Simulation summary

crystal	space group	case	method	remark	result
tetragonal NbV₂Mo(110) surface	P4/mmm	8.7 Å film	HSE06	-	density of states within about 0.2 eV of the Fermi level 0.810 states/eV per atom
trigonal Mg₃Y₃PdAuCu	P3	neutral Vac_Y, 27-atom cell	HSE06	doubtful: the average over energy may be far from the value at the Fermi level itself, and can even change the other way	density of states within about 0.4 eV of the Fermi level 0.626 states/eV per atom
tetragonal HfTiCu₃(100) surface	P4/nmm	9.5 Å film	r2SCAN	-	surface energy 2.22 J/m2
hexagonal Sr₂Cu₃Al₆(10-10) surface	P-62m	20.1 Å film	rev-vdW-DF2	-	theoretical band gap 0.00 eV
monoclinic Ba₃Hg₁₀In	C2/m	Au_Hg (10-fold site), 1 in 20	PET-OMAD-S (machine-learned potential)	-	substitution energy -0.09 eV
monoclinic PdCuBr₆	C2/m	free-standing 2D crystal, 2 layers	r2SCAN+rVV10	-	magnetic moment 0.12 μB/atom
Pt3Sn4	C2/m	(001) surface, 10.8 Å film	HSE06	-	density of states within about 0.2 eV of the Fermi level 0.402 states/eV per atom
orthorhombic In₃AlAs₃Sb	Pmm2	neutral Vac_In (next to 3 As and 1 Sb), 32-atom cell	r2SCAN	-	mean outward shift of the defect site's first shell of neighbours -0.358 Å; largest shift of a host atom 0.581 Å